DFT results

Calculations on Ga on Sn's site in free-standing monolayer 1T-SnSe2 with HSE06 (remark: such sites, shapes and spins missed their lab check) yield a net spin moment (charge +2) of 1 μB, a distance from the Ga atom to its nearest neighbour, Se (charge +2) of 2.40 Å, a Bader charge of the Ga atom (charge +2) of 1.11 e, a net spin moment (charge +1) of 0.0 μB, a distance from the Ga atom to its nearest neighbour, Se (charge +1) of 2.40 Å and a Bader charge of the Ga atom (charge +1) of 1.11 e.
With HSE06, we obtain for a regular Si-Si bond with added H near the interface of SiO2 on Si(001) (model 3) (1.6 Å into the Si from interface 1) (remark: one site in one model; the passivant doesn't stay bonded at the defect; the defect moves or rebonds away from this site) a net spin moment (charge state 0) of 1 μB, a length of the H atom's shortest bond, to Si (charge state 0) of 1.46 Å, an intrinsic atomic orbital (IAO) charge of the H atom (charge state 0) of -0.22 e and a largest Hirshfeld spin of one atom, on Si (charge state 0) of 0.53 μB.